First-principles data

compound & symmetry & method & atomic volume [Å3/atom] \\
\hline
NbPd2 & Cmcm & PBEsol & 15 \\
HfLa₂MgO₆ & R3̄ & PBEsol & 13 \\